First-principles data

HSE06 hybrid DFT run on trigonal PtTeSe (space group P3m1) finished: density of states within about 0.4 eV of the Fermi energy = 0.221 states/eV per atom, ω_max(Γ) of the simulation cell = 208.1 cm⁻¹
HSE06 hybrid DFT run on hexagonal Ti5Nb (space group P6/mmm) finished: density of states within about 0.4 eV of the Fermi energy = 0.748 states/eV per atom, Voigt–Reuss–Hill shear modulus = 64.18 GPa, polycrystalline Young's modulus (Hill) = 166.3 GPa, elastic stiffness coefficient c11 = 216.7 GPa, elastic stiffness coefficient c12 = 126.8 GPa, elastic stiffness coefficient c13 = 56.35 GPa
DFT-LDA run on trigonal Hg4SiGe3Te4 (space group P3m1), biaxial ε_∥ = -2.25%, (0001) plane finished: density of states within about 0.4 eV of the Fermi energy = 0.263 states/eV per atom, mean in-plane stress σ_∥ (positive = tensile) = -1.312 GPa
r2SCAN-L run on orthorhombic TiNbAl2 (space group Pmn21) finished: density of states within about 0.4 eV of the Fermi energy = 0.646 states/eV per atom, ΔE_mix vs. Pnma TiAl and Pnma NbAl = -8.220 meV per atom
r2SCAN+rVV10 run on TaWSe3Te (space group Pm) finished: density of states within about 0.4 eV of the Fermi energy = 0.397 states/eV per atom
optB86b-vdW run on Y4Hf3ZrSb4 (space group C2/m) finished: density of states within about 0.4 eV of the Fermi energy = 0.954 states/eV per atom
WC run on trigonal WMoRhAl9 (space group P312) finished: density of states within about 0.4 eV of the Fermi energy = 0.351 states/eV per atom
HSE06 hybrid DFT run on monoclinic Ba3CaZn4Ge4 (space group C2/m) finished: density of states within about 0.4 eV of the Fermi energy = 0.160 states/eV per atom, ΔE_mix vs. P63/mmc BaZnGe and P63/mmc CaZnGe = 16.06 meV per atom
HSE12s run on orthorhombic Nb8AsP7 (space group Cmm2), biaxial ε_∥ = +0.8%, (010) plane finished: density of states within about 0.4 eV of the Fermi energy = 0.146 states/eV per atom, elastic strain energy = 2.130 meV per atom, mean in-plane stress σ_∥ (positive = tensile) = 2.656 GPa
HSE06 hybrid DFT run on orthorhombic CaZn2SiGe (space group Cmcm) finished: density of states within about 0.4 eV of the Fermi energy = 0.182 states/eV per atom, ω_max(Γ) of the simulation cell = 377.9 cm⁻¹
DFT (PBEsol) run on RuAlO4 (space group P21/c) finished: density of states within about 0.4 eV of the Fermi energy = 0.560 states/eV per atom, spin polarization near the Fermi level = -17.78 %, Voigt–Reuss–Hill shear modulus = 111.8 GPa, polycrystalline Young's modulus (Hill) = 290.2 GPa, largest on-site spin moment = 0.390 μB, Hill-averaged Poisson ratio = 0.298
LAK run on monoclinic Cr2TiNbHf2N6 (space group C2) finished: density of states within about 0.4 eV of the Fermi energy = 0.334 states/eV per atom, spin polarization near the Fermi level = 19.48 %, largest on-site spin moment = 2.933 μB
SCAN run on CuAu-I-type MnPd, uniaxially strained by -2.25% along [110] finished: density of states within about 0.4 eV of the Fermi energy = 0.435 states/eV per atom, largest on-site spin moment = 4.173 μB; vs experiment: unstrained MnPd (CuAuI type, P4/mmm): ordered moment = 4.4 μB (for Mn, 298 K, neutron diffraction)
r2SCAN meta-GGA run on epsilon-ZrH2 (space group I4/mmm) finished: density of states within about 0.4 eV of the Fermi energy = 0.221 states/eV per atom
HSE06 hybrid DFT run on tetragonal Ti3Mo3C4N2 (space group P4mm) finished: density of states within about 0.4 eV of the Fermi energy = 0.353 states/eV per atom
DFT (PBEsol) run on HfZr3Ag8 (space group Immm) finished: density of states within about 0.4 eV of the Fermi energy = 0.510 states/eV per atom
v2-sregTM run on triclinic Ti2CoAl2 (space group P-1) finished: density of states within about 0.4 eV of the Fermi energy = 0.902 states/eV per atom
r2SCAN meta-GGA run on La2Cu4ZnHg3 (space group C222) finished: density of states within about 0.4 eV of the Fermi energy = 0.599 states/eV per atom, Voigt–Reuss–Hill shear modulus = 19.24 GPa, polycrystalline Young's modulus (Hill) = 53.48 GPa, ω_max(Γ) of the simulation cell = 217.4 cm⁻¹, Hill-averaged Poisson ratio = 0.390, longitudinal sound velocity v_l (polycrystalline) = 3.296 km s⁻¹
r2SCAN meta-GGA run on Ni3IrCo4 (space group C222) finished: density of states within about 0.4 eV of the Fermi energy = 0.850 states/eV per atom, spin polarization near the Fermi level = -59.07 %, ω_max(Γ) of the simulation cell = 272.4 cm⁻¹, largest on-site spin moment = 2.028 μB, ΔE_mix vs. I41/amd IrCo and I41/amd NiCo = -8.864 meV per atom
r2SCAN meta-GGA run on orthorhombic Y2Zn4Al3Ga (space group C222) finished: density of states within about 0.4 eV of the Fermi energy = 0.246 states/eV per atom, ω_max(Γ) of the simulation cell = 323.3 cm⁻¹, ΔE_mix vs. I4/mmm YZn2Ga2 and I4/mmm YZn2Al2 = -0.743 meV per atom
DFT (PBEsol) run on rock-salt indium nitride (space group Fm-3m) finished: density of states within about 0.4 eV of the Fermi energy = 0.146 states/eV per atom, Voigt–Reuss–Hill shear modulus = 104.7 GPa, polycrystalline Young's modulus (Hill) = 262.8 GPa, elastic stiffness coefficient c11 = 287.7 GPa, elastic stiffness coefficient c12 = 124.7 GPa, elastic stiffness coefficient c44 = 123.8 GPa
r2SCAN meta-GGA run on Mn3Co4Ru2Bi3 (space group Imm2) finished: density of states within about 0.4 eV of the Fermi energy = 0.411 states/eV per atom, spin polarization near the Fermi level = 46.98 %, ω_max(Γ) of the simulation cell = 220.1 cm⁻¹, largest on-site spin moment = 3.784 μB, ΔE_mix vs. Fm-3m MnRu2Bi and Fm-3m MnCo2Bi = 19.25 meV per atom
DFT (PBEsol) run on orthorhombic TaNbCo4B4 (space group Cmmm) finished: density of states within about 0.4 eV of the Fermi energy = 0.610 states/eV per atom, Voigt–Reuss–Hill shear modulus = 192.9 GPa, polycrystalline Young's modulus (Hill) = 479.5 GPa, ω_max(Γ) of the simulation cell = 665.4 cm⁻¹, ΔE_mix vs. I4/mmm NbCo2B2 and I4/mmm TaCo2B2 = -0.512 meV per atom, Hill-averaged Poisson ratio = 0.243
rVV10 run on trigonal TiMo3Se2Te6 (space group P3m1), uniaxially strained by -2% along [1-100] finished: density of states within about 0.4 eV of the Fermi energy = 0.355 states/eV per atom, elastic strain energy = 3.168 meV per atom, uniaxial stress (tension positive) = -1.939 GPa